First-principles data

r2SCAN+rVV10 run on InTeCl (P2_1/c) finished: elastic modulus c46 = -1.8 GPa